Calculated properties

free pair of neutral lutetium and mercury atoms, interaction energy as a fraction of the bare internuclear repulsion, lowest state identified
functional: scalar-relativistic r²SCAN
remark: not checked against measurements
φ(r = 2.8 Å): -1.09e-05